| crystal | symmetry | functional | remark | net spin moment [μB per atom] |
|---|---|---|---|---|
| trigonal Pt-Ag compound PtAg2 | P-3m1 | DFT-r2SCAN | - | 0.00 |
| orthorhombic LaBaKSiO5 | Ima2 | DFT-r2SCAN | - | 0.00 |
| orthorhombic Gd2O5C | Pnma | DFT-r2SCAN | - | 0.00 |
| monoclinic ReNb7Ta7RhO40 | Cm | r2SCANh | - | 0.00 |
| orthorhombic iridium osmium oxide (IrOs2O6) | Pnnm | DFT-r2SCAN | the magnetic order is undecided | 0.00 |
| rhombohedral Zr2Sc6Mg3Te14Se2 | R3m | DFT-r2SCAN | - | 0.00 |
| trigonal Re3ON | P-3m1 | DFT-r2SCAN | - | 0.00 |
| triclinic indium gallium iridium oxide (In6Ga17IrO36) | P1 | DFT-HSE06 | - | 0.00 |
| rhombohedral magnesium zinc oxide (MgZn6O7) | R3 | DFT-HSE06 | - | 0.00 |
| rhombohedral magnesium hafnium nitride (MgHfN2) | R-3m | DFT-PBEsol | - | 0.00 |
| rhombohedral lanthanum gallium fluoride (LaGaF) | R-3m | r2SCAN+rVV10 | - | 0.00 |
| tetragonal Zn2GeSiAs4 | I-4 | r2SCANh | - | 0.00 |